Computed values

monoclinic LiHoMgWN4 [Pc] by DFT (PBEsol) => enthalpy of formation -1.1 eV per atom